Computed values

SevenNet-0 (machine-learned potential) run on Cs₂PtCl₂Br₂ (space group Pmm2) finished: formation energy = -1.37 eV/atom
PBEsol run on CuO (space group F-43m), -2.4% uniaxial strain along [110] finished: density of states within about 0.2 eV of the Fermi level = 1.157 states/eV per atom, mean Fermi velocity = 2.813 10⁵ m/s, energy relative to the unstrained cell = 0.968 meV/atom, uniaxial stress, positive in tension = -1.214 GPa
PBEsol run on B₂AsSb (space group P4̄m2) finished: calculated band gap = 0.73 eV
SCAN+rVV10 run on NaLi₂AcP₂ (space group P3̄m1) (remark: doubtful: the cell isn't fully relaxed) finished: hole mass (harmonic mean over directions) = 0.447 m_e
r2SCAN run on Y₅Ge₂O₁₂ (space group C2/m) finished: lowest optical phonon at the zone centre (negative if imaginary) = 123.4 cm⁻¹
SevenNet-l3i5 (machine-learned potential) run on Ti₆Nb₂VZn₃ (space group Cmmm) finished: shear modulus (Hill average) = 24.66 GPa, Young's modulus (Hill average) = 69.01 GPa, highest zone-centre vibration of the computed cell = 222.7 cm⁻¹, energy of mixing from Ti2VZn and Ti2NbZn in the P4/mmm structure = 16.98 meV/atom, Poisson's ratio (Hill average) = 0.399, longitudinal speed of sound in a polycrystal = 4.907 km/s
SevenNet-l3i5 (machine-learned potential) run on ordered Hf₀.₅Zr₀.₅GeAs (space group P4mm) finished: shear modulus (Hill average) = 57.03 GPa, Young's modulus (Hill average) = 147.7 GPa, elastic constant C11 = 187.5 GPa, elastic constant C12 = 94.08 GPa, elastic constant C13 = 79.29 GPa, elastic constant C33 = 196.9 GPa
SevenNet-0 (machine-learned potential) run on YbNi₄Cd (space group F4̄3m) finished: lowest optical phonon at the zone centre (negative if imaginary) = 92.60 cm⁻¹
LDA run on In2Al5As4Sb3 (space group R3m) finished: volume = 26.3 Å³/atom
PBEsol run on CsHTe (space group P2₁/m) finished: hole mass (harmonic mean over directions) = 0.671 m_e
HSE06 run on Co₂FeSi (space group Fm3̄m), ε = -3.6% along [001], all other strain components zero finished: lowest optical phonon at the zone centre (negative if imaginary) = 270.6 cm⁻¹
PBEsol run on Rb₂MgGeTe₄ (space group I4̄2m), biaxially strained by -1.6% in the (100) plane (remark: without LO-TO splitting) finished: highest zone-center phonon frequency = 267 cm-1
r2SCAN+rVV10 run on Sn₂Zn₃SeTe₄ (space group R3̄m) (remark: doubtful) finished: density of states within about 0.2 eV of the Fermi level = 0.174 states/eV per atom
PBEsol+SOC run on A15 Ta₃Au, ε = +1% along [001], all other strain components zero finished: calculated band gap = 0.00 eV; vs measured: unstrained Ta3Au (A15, Pm-3n): band gap 0 eV (a metal, no gap)
HSE12s run on Sr₂RuAlO₆ (space group Fm3̄m), (001) in-plane biaxial strain of +1.5%, no out-of-plane cell relaxation (remark: not the ground state; without LO-TO splitting) finished: highest zone-center phonon frequency = 834 cm-1
SCAN+rVV10 run on ordered CdS₀.₅Te₀.₅ (space group Pmn2₁), at 1 GPa finished: volume = 28.8 Å³/atom
vdW-DF3-opt2 run on Zr₃Te₂Se (space group R32) finished: calculated band gap = 0.00 eV
PBEsol0 run on ordered Zr₀.₅Ti₀.₅S₂ (space group P3̄m1), biaxially strained by -0.75% in the (0001) plane finished: calculated smallest direct gap = 1.842 eV
PBEsol on HSE06 bands+SOC run on GaBP₂ (space group R3m), +3% uniaxial deformation along [11̄00] finished: electron mobility at 300 K (mean over directions) = 399.6 cm²/(V s), electron mobility at 300 K (along the stress) = 498.7 cm²/(V s), electron mobility at 300 K (across the stress, on average) = 350.1 cm²/(V s), hole mobility at 300 K (mean over directions) = 719.9 cm²/(V s), hole mobility at 300 K (along the stress) = 485.4 cm²/(V s)
r2SCAN run on TaVN₂ (space group P321) finished: density of states within about 0.4 eV of the Fermi level = 0.266 states/eV per atom
PET-OMat-S+D3(BJ) (machine-learned potential) run on Ba3PtO4 (space group I4/mmm), -1% biaxial strain in the (001) plane finished: volume = 18.2 Å³/atom
PBEsol run on ceria (CeO₂), biaxially strained by -2.4% in the (001) plane finished: calculated band gap = 2.00 eV; vs measured: unstrained CeO2 (Fm-3m): band gap 3.2 eV (approximate value)
HSE06 run on Al3Ge (space group Fm-3m) (remark: without LO-TO splitting) finished: highest zone-center phonon frequency = 232 cm-1
LDA run on ordered CdSnAs₀.₅P₁.₅ (space group C2) finished: formation energy = -0.07 eV/atom